Computed values

compound; symmetry; theory; result
O6PbSn2Zn; R3; HSE06@PBE; calculated Eg 1.92 eV
Fe6GeZn; P4/mmm; r²SCAN+rVV10; "density of states N(E) averaged over approximately EF ± 0.2 eV 0.411 states/eV per atom; near-EF spin polarization -40.97 %; largest local magnetic moment (spin contribution) 2.691 μB"
C5Si4Sn; R3m; DFT (PBEsol); "hole effective mass mh* harmonically averaged over directions 0.606 m0; shear modulus (VRH average) 150.7 GPa; VRH-averaged elastic modulus E 360.4 GPa; elastic constant C11 419.1 GPa; elastic constant C12 103.0 GPa"
In4Al3PAs6; R3m; r²SCAN+D3(BJ); calculated Eg 0.92 eV